[r2SCAN+rVV10] Na9Tl3Bi4 (Pm-3m, #221): magnetic moment per atom = 0.00 μB per atom
[DFT-r2SCAN] Pd2Cu3 (P4/m, #83): magnetic moment per atom = 0.00 μB per atom
[HSE06+D3] Cs2S (P-3m1, #164): magnetic moment per atom = 0.00 μB per atom
[DFT-r2SCAN] TbCu4Au (F-43m, #216) (remark: 4f moments left out): magnetic moment per atom = 0.00 μB per atom
[DFT-r2SCAN] MnCu4Sn (F-43m, #216): magnetic moment per atom = 0.00 μB per atom
[DFT-r2SCAN] Mg6HfN2 (P-3m1, #164): magnetic moment per atom = 0.00 μB per atom
[DFT-r2SCAN] Fe8Co3Au (P4/mmm, #123): magnetic moment per atom = 2.33 μB per atom
[DFT-HSE06] RuO2 (P42/mnm): magnetic moment per atom = 0.00 μB per atom
[DFT-r2SCAN] LiSiC2 (I-4m2, #119): magnetic moment per atom = 0.00 μB per atom
[DFT-r2SCAN] Nb6InAl (Pm-3): magnetic moment per atom = 0.00 μB per atom
[r2SCAN+D4] Hf4AsN4Br2 (R-3m, #166): magnetic moment per atom = 0.00 μB per atom
[r2SCAN+rVV10] MgBe3Se4 (Pmn21, #31): magnetic moment per atom = 0.00 μB per atom
[DFT-r2SCAN] Zr3B4S (R-3m): magnetic moment per atom = 0.00 μB per atom
[r2SCAN+rVV10] PtTe8 (Fmmm, #69): magnetic moment per atom = 0.00 μB per atom
[DFT-r2SCAN] Ca2IrNbO6 (P21/c): magnetic moment per atom = 0.00 μB per atom
[DFT-HSE06] ThWBeB3 (Pbam, #55): magnetic moment per atom = 0.00 μB per atom